Calculated properties

[harmonic transition-state theory on optB88-vdW//rev-vdW-DF2] the reaction Ni(dmap)2* → Ni(CH3N(CH3)CH2C(CH3)O)(dmap)* + H* on Ni/Si-terminated NiSi(111) precovered with 2.6 H per nm², 1.54 nm² cell, dmap: 1-dimethylamino-2-propoxide (remark: the same calculation in rev-vdW-DF2 missed its lab check on clean surfaces' barriers; the layer rearranges into a higher form than its reference, and a lower one may exist; may be too fast, as any rise to the separated fragments isn't counted): base-10 logarithm of the forward reaction rate constant in s⁻¹ at 200 °C = -5.0, base-10 logarithm of the forward reaction rate constant in s⁻¹ at 300 °C = -1.9, base-10 logarithm of the forward reaction rate constant in s⁻¹ at 400 °C = 0.3, log10 of the reactive sticking probability at 300 °C, assuming no blocking by the layer = 0.0
[r²SCAN+rVV10] clean (110) surface of GaSb, neutral Al atom on Ga's site, periodic surface cell, 1.58 nm²: Bader charge of the Al atom in the top atomic layer = 1.63 e, second-layer Al Bader charge = 1.78 e, q(Al) from Bader partitioning, layer 3 = 1.82 e, aluminum Bader charge, fourth atomic layer = 1.83 e, Bader charge of Al in the fifth subsurface layer = 1.83 e
[LAK on r²SCAN geometries] amorphous ternary oxide containing gallium and zinc in a mole ratio of 1 to 1, O atom (bonded to 2 Ga and 2 Zn; 2.97 Å from the defect) at interstitial H (charge -1; as a hydroxyl; nearest metals Zn at 2.4 Å, Zn at 2.5 Å, Ga at 2.6 Å, Ga at 2.7 Å and Zn at 2.7 Å) (remark: such values missed their lab check; a learned potential made the glass; metals trap two of the electrons; includes a lasting rearrangement of the glass): nuclear quadrupole coupling constant C_Q of ¹⁷O = 2.57 MHz
[ωB97M-V/SMD//B3LYP-D4] B-O bond-breaking reaction in wet etching of borosilicate glass (modeled as a BF2-OSi(OH)3 cluster) by aqueous H2PO4⁻, associative pathway, 3 additional explicit waters, etchant concentration 1 mol/L (remark: this method missed its lab check): electronic complexation energy (reactant complex minus separated reactants) = -65.6 kJ mol⁻¹, relative electronic energy of the adduct intermediate (separated reactants set to zero) = -132.7 kJ mol⁻¹, electronic energy of the post-reaction complex with respect to the separated reactants = -129.0 kJ mol⁻¹
[hybrid DFT (HSE06)] c-Si, complex formed by substitutional S and substitutional Pt, charge -1, spin 1/2, about Cs symmetry, nucleus: Si with 1 S at 2.20 Å and 3 Si at 2.32 to 2.39 Å, 3.73 Å from the atom with the most spin, mean of 2 alike (remark: this charge is never the stable one; the isotropic part lacks core polarization): ²⁹Si A-tensor principal component of least magnitude = -11.0 MHz, intermediate-magnitude principal value of the ²⁹Si hyperfine tensor = -11.3 MHz, ²⁹Si A-tensor eigenvalue of greatest magnitude = -14.8 MHz
[harmonic transition-state theory on optB88-vdW//rev-vdW-DF2] elementary step Al(CH3)2ClI* → Al(CH3)ClI* + CH3* over Al/Cu-terminated CuAl2(101) (θ phase) (remark: the same calculation in rev-vdW-DF2 missed its lab check on barriers; an earlier saddle may be higher): base-10 logarithm of the forward reaction rate constant in s⁻¹ at 200 °C = 5.2, base-10 logarithm of the forward reaction rate constant in s⁻¹ at 300 °C = 6.5, base-10 logarithm of the forward reaction rate constant in s⁻¹ at 400 °C = 7.4, log10 of the site-normalized backward rate constant in s⁻¹ at unit coverages, 300 °C = 3.6
[LAK on r²SCAN geometries] amorphous ternary oxide containing indium and zinc in a mole ratio of 2 to 1, O atom (bonded to 3 In and 1 Zn; 3.07 Å from the defect) at an O vacancy holding one H (charge +1; as H on metal; the missing O was bonded to 1 In and 2 Zn; nearest metals Zn at 1.9 Å, In at 1.9 Å, Zn at 2.4 Å, In at 3.4 Å and In at 3.5 Å) (remark: such values missed their lab check; a learned potential made the glass): nuclear quadrupole coupling constant C_Q of ¹⁷O = 3.05 MHz
[DLPNO-CCSD(T)/CBS//B3LYP-D4 plus ωB97M-V/SMD solvation] Si–O bond cleavage in Si(OH)3-OSiH3 (a cluster model of SiO2) by H3PO4 in aqueous solution, no further explicit waters, etchant at 1 mol/L, associative path (remark: this method missed its lab check; the change with temperature is unreliable): decadic logarithm of the Eyring–Polanyi rate per bond in s⁻¹ at 80 °C with etchant at 1 mol dm⁻³ = -1.3, decadic logarithm of the Eyring–Polanyi rate per bond in s⁻¹ at 160 °C with etchant at 1 mol dm⁻³ = -0.5
[DFT-PBEsol] clean Rh(111) surface, band of the symmetric Rh-F stretch of F bonded to three Rh (one mode per cell) at the reacting site after the step MoF6 → MoF5* + F*, supercell cross-section 1.0 nm² (remark: not checked against measurements; the product may have lower forms): out-of-plane IR intensity per cell = 5.0 km/mol
[PBEsol + harmonic transition-state theory on rescaled r²SCAN geometries and vibrations] one sulfur atom introduced into the amorphous WN structure, average over simulation cells, without tunneling correction (remark: not checked against measurements; an unconverged hop may be higher; the glass itself settled at a site, which makes this unsure; a most stable site has a host atom moved to another place, and a lower one may have been missed; for H in metallic glasses such barriers are mostly above the measured ones; a learned potential made the glass; may be off by several orders of magnitude): log₁₀(D/m² s⁻¹) at 25 °C = -83.8, log₁₀(D/m² s⁻¹) at 100 °C = -68.4, log₁₀(D/m² s⁻¹) at 400 °C = -41.0
[r²SCAN+rVV10] SiO2 (amorphous, free surface OH: 1.4 nm⁻²), etch step (*O)2SiF2 + H2O(g) → (*O)SiF2(OH) + *OH (H2O breaking the Si-O back bond; once the site has reacted with 1 HF), 1.45 nm² slab cell, reaction at the Si with starting bonds of 1.58 and 1.58 Å to F and 1.59 and 1.61 Å to O, of which the 1.61 Å one is cleaved (remark: one patch of a glass that a learned potential made; one site of one small amorphous model; the surface is metastable, as it has a lower form): bond length d_Si–O in the product for the bond formed in the reaction = 1.61 Å, bond length d_O–H in the product for the bond formed in the reaction = 0.97 Å
[HSE06 + one-dimensional multiphonon theory] wurtzite GaN (P63mc), Mn on Ga's site next to a vacancy of N, net spin 5 μB at charge 0 and 4 μB at charge -1 (remark: other routes probably dominate; such values missed their lab check badly, and real capture can be far faster): σn(T = 300 K) for direct multiphonon capture of an electron at a defect of charge 0 = 8.2e-19 cm², σn(T = 150 K) for direct multiphonon capture of an electron at a defect of charge 0 = 8.3e-20 cm², σn(T = 450 K) for direct multiphonon capture of an electron at a defect of charge 0 = 2e-18 cm², direct multiphonon rate coefficient for electron capture at T = 300 K into the defect with initial charge q = 0 = 2.1e-11 cm³/s, apparent activation energy for thermally activated electron capture, from σn(T) near 300 K, capture at charge 0 = 0.07 eV
[ωB97M-V//ωB97X-D3(BJ)] gaseous Cr(CO)5(PH3), name: pentacarbonyl(phosphine)chromium: energy change of the cation on relaxation from the neutral geometry = -0.46 eV
[DLPNO-CCSD(T)/CBS//B3LYP-D4 plus ωB97M-V/SMD solvation] rupture of the Si–N linkage upon OH⁻ attack on SiF3–NHSiH3 (a molecular model of silicon nitride) in aqueous media, no further explicit waters, etchant at 1 mol/L, associative path (remark: this method missed its lab check; with so few waters the separated reactants lie too high, so the etchant seems too reactive): reactant-complex free energy at 25 °C, referenced to the free reactants = -45.8 kJ mol⁻¹, Gibbs free energy of the first transition state (Si-O bond formation and H transfer) relative to the separated reactants at 25 °C = 10.9 kJ mol⁻¹, ΔGIM relative to the sum of the isolated reactants (adduct intermediate, T = 25 °C) = -125.9 kJ mol⁻¹, G(TS2) − G(separated reactants) for Si–N bond breaking with H transfer at 25 °C = -6.7 kJ mol⁻¹, free energy of the product complex with respect to the isolated reactants at 25 °C = -102.7 kJ mol⁻¹
[rev-vdW-DF2//r²SCAN+rVV10] initially bare Ag(111), after adsorbing 3.5 S per nm², reaction S(g) → S(surface), 0.86 nm² cell (remark: r2SCAN+rVV10 missed its lab check): average ΔE of reaction over the coverage range from zero to the present coverage = -3.69 eV
[a collision-limit estimate on ωB97M-V//PBE0-D3(BJ)] gas-phase reaction [Mg(OMe)2]2 → 2 Mg(OMe)2 (remark: not checked against measurements): upper-limit estimate of log10(k∞ / s⁻¹) at T = 200 °C = -13.1, upper-limit estimate of log10(k∞ / s⁻¹) at T = 300 °C = -7.8, upper-limit estimate of log10(k∞ / s⁻¹) at T = 400 °C = -4.1
[DFT (r2SCAN)] amorphous In-Ga oxide (In:Ga = 3:1), O atom (bonded to 4 In; 2.91 Å from the defect) at an O vacancy holding one H (charge +1; as H on metal; the missing O was bonded to 3 In and 1 Ga; nearest metals In at 2.0 Å, In at 2.4 Å, Ga at 2.5 Å, In at 2.6 Å and In at 2.8 Å) (remark: such values missed their lab check; a learned potential made the glass; includes a lasting rearrangement of the glass): nuclear quadrupole coupling constant C_Q of ¹⁷O = 2.88 MHz, electric-field-gradient (EFG) asymmetry η = 0.56
[DD-PBE0 on HSE06 geometries] monoclinic ZrO2 (P21/c, #14), complex formed by N substituting for O and Cl substituting for O, charge -1, spin 1/2, on the O site with 4 Zr at a mean 2.21 Å and the O site with 3 Zr at a mean 2.09 Å, about C1 symmetry, nucleus: O with 4 Zr at 2.15 to 2.28 Å, 3.75 Å from the atom with the most spin (remark: the sign means little, as η is near 1): ¹⁷O NQCC = -0.47 MHz
[r²SCAN+rVV10] H-terminated 3C-SiC(001)-(2×1), reaction SiH2(g) + H* → SiH3* (insertion in a surface bond) at a surface Si atom, periodic surface cell, 1.52 nm²: length of the newly formed Si-Si bond in the product = 2.35 Å, d_Si-H (new bond, final state) = 1.49 Å
[HSE06 on r²SCAN+rVV10 geometries] yttrium-doped Hf0.25Zr0.75O2 in the polar Pca2_1 phase, Y on 12.5% of cation sites with compensating V_O on 3.12% of O sites, σ = 0, one Zr21Hf7Y4O62 SQS supercell, coherent polarization reversal with polar/spacer layer exchange (remark: not checked against measurements; a more distorted form of the stress-free polar phase is lower): activation barrier for ferroelectric switching = 29.3 meV per formula unit
[r²SCAN on HSE06 geometries] cubic Y2O3, Zn substituting for Y, charge +2, spin 3/2, on the Y site with 6 O at a mean 2.28 Å, about C3 symmetry, nucleus: O with 4 Y at 2.24 to 2.35 Å, 2.73 Å from the atom with the most spin, mean of 3 alike (remark: a lower, rearranged state exists; the ground state is unsure; in a test radical the isotropic part was over 25% off the all-electron value): ¹⁷O isotropic hyperfine coupling constant = -5.46 MHz, ¹⁷O anisotropic HFCC A_aniso (A∥ = A_iso + 2A_aniso) = -5.82 MHz
[r²SCAN molecular dynamics] (100) surface of molybdenum, initially bare, with 1.3 nitrogen atoms added per square nanometer, recoil ejection of Mo from the surface, one trajectory following a 6.792 eV push of Mo directly away from the surface along its normal, 9 Mo-Mo and 1 Mo-N bonds holding it, 0.60 Å beneath the uppermost atom, 0.79 nm² cell at 0 K: m(Mo) within the atomic spheres at t = 15.27 fs = 1.74 Bohr magnetons, m(Mo) within the atomic spheres at t = 31.71 fs = 3.09 Bohr magnetons, m(Mo) within the atomic spheres at t = 48.55 fs = 3.72 Bohr magnetons, m(Mo) within the atomic spheres at t = 68.2 fs = 4.08 Bohr magnetons, m(Mo) within the atomic spheres at t = 93.46 fs = 4.30 Bohr magnetons, m(Mo) within the atomic spheres at t = 127.15 fs = 4.43 Bohr magnetons
[r²SCAN on r²SCAN+rVV10 geometries] InGaZnO4 with an amorphous structure, one Ne atom, lowest-energy site in one cell, centered 2.53 Å from the nearest atom of the pristine glass, shortest contact Ne–O 2.62 Å (remark: not checked against measurements; a learned potential made the glass): insertion energy (from the gas phase, negative when bound) = 0.17 eV
[DD-r²SCAN] Si2N2O (Cmc21), Cu on Si's site, net spin 1 μB at charge -2 and 0 μB at charge -3 (remark: such values missed their lab check): relaxation energy in charge state -2, from the equilibrium geometry of charge state -3 = 0.85 eV, Huang–Rhys factor on the q = -2 potential energy surface, starting from the q = -3 structure = 17, effective phonon energy at charge -2, -2/-3 configuration coordinate = 41 meV, relaxation energy in charge state -3, from the equilibrium geometry of charge state -2 = 0.75 eV, Huang–Rhys factor on the q = -3 potential energy surface, starting from the q = -2 structure = 16, effective phonon energy at charge -3, -2/-3 configuration coordinate = 35 meV